Simulation summary

crystal; symmetry; method; mean electron mass [m_e]
K5AuP2; R-3m; r²SCAN; 0.29